Compound  Space group  Theory  Result
C8H3B2Br4MnO3  #2  r²SCAN+rVV10  formation energy per atom -0.4 eV per atom
CoFeV  #107  DFT-r2SCAN  Im ε_inter at ħω = 0.5 eV 40; Im ε_inter at ħω = 0.75 eV 36; Im ε_inter at ħω = 1 eV 25; Im ε_inter at ħω = 1.25 eV 23; Im ε_inter at ħω = 1.5 eV 23; Im ε_inter at ħω = 2 eV 26
In2TiMg  #123  DFT-r2SCAN  logarithmic volume derivative of the magnetic moment 2.38; bulk modulus 66.7 GPa
InAuK2Cl6  #1  r²SCAN+rVV10 shifted to the HSE06 gap  n_∞ 1.78; high-frequency dielectric constant 3.16; optical constant n at 589 nm 1.81; long-wavelength Δn 0.105; Δn at 589 nm 0.113; ν_d 30
NbMn2Se6  #12  r²SCAN+rVV10  logarithmic volume derivative of the magnetic moment 0.36; bulk modulus 30.2 GPa
CeSrS3  #62  DFT-r2SCAN  hole effective mass along [100] 1.0 mₑ; b-axis hole effective mass 1.6 mₑ; hole effective mass along the c axis 2.1 mₑ
IrBa  #194  DFT-r2SCAN  avg. Bader vol. (Ba) 28.7 Å3; avg. Bader vol. (Ir) 31.9 Å3
MnNiP  Pnma  DFT-r2SCAN  average partial charge on manganese by Bader partitioning 0.91 e; average partial charge on nickel by Bader partitioning -0.01 e; average partial charge on phosphorus by Bader partitioning -0.90 e
Zn3Sr2  #63  DFT-r2SCAN  Fermi-level density of states 0.81 per eV per atom
ThAuCsSe3  #63  r²SCAN+rVV10  electron mass parallel to the a-axis 0.63 mₑ; electron mass parallel to the b-axis 1.5 mₑ; m_e*[001] 1.9 mₑ
AlZn3Ag12  #123  DFT-r2SCAN  unscreened intraband plasma energy 7.63 eV; unscreened plasma energy (minimum over polarisation directions) 7.38 eV; plasmonic figure of merit −ε′/ε″ at 633 nm 2.4; percentage of solar radiation absorbed by an opaque slab 14 %; luminous transmittance of a 10 nm thick film 39 %; width of the hyperbolic frequency range 0.00 eV
Zn12Tm  #139  DFT-r2SCAN  Im ε_inter at ħω = 3 eV 19; Im ε_inter at ħω = 5 eV 4.4
NaMn2Cr3S8  R3m  DFT-r2SCAN  m* of holes parallel to the (001) plane 1.4 mₑ; hole effective mass along the c axis 0.39 mₑ
Ir6Ti5Mg  #71  DFT-r2SCAN  ω_p 4.32 eV; square root of the mean-square Fermi velocity 3.72 ×10⁵ m/s; ρ·λ 10.9 ×10⁻¹⁶ Ω m²; minimum unscreened plasma frequency 2.93 eV; plasma frequency along the direction where it is highest 6.15 eV; ρλ product along the best axis 5.29 ×10⁻¹⁶ Ω m²
Zr2IrGe2  P4/mbm  DFT-r2SCAN  Zr 4d projected DOS at the Fermi level (states/eV per Zr atom) 1.01; Ir 5d projected DOS at the Fermi level (states/eV per Ir atom) 0.61; Ge 4s projected DOS at the Fermi level (states/eV per Ge atom) 0.021; Ge 4p projected DOS at the Fermi level (states/eV per Ge atom) 0.099
Y5LaSb6  #12  r²SCAN+rVV10  Fermi-level density of states g(E_F) in the presence of SOC 0.12 per eV per atom